Crystal & Symmetry & Case & Functional & γ$_{surf}$ [J m⁻²] \\
\hline
Mn-Co-Au compound Mn$_{4}$CoAu & #131 & (201) surface & r²SCAN & 1.73 \\